{"formula": "amorphous SiO₂ with a surface OH density of 4.1 nm⁻²", "case": "band of the Si-O stretch of OH bonded to Hf and Si (one mode per cell) at the reacting site before the step O-H* + O-Hf(OMe)3* → (O)2Hf(OMe)2* + MeOH (earlier: Hf(OMe)4 monomer binds at O-H and loses OMe as MeOH), cell covering 1.5 square nanometres", "xc": "DFT (PBEsol)", "remark": "such values missed their lab check in r2SCAN+rVV10; one small patch, and a learned potential made the glass", "harmonic wavenumber [cm-1]": 847}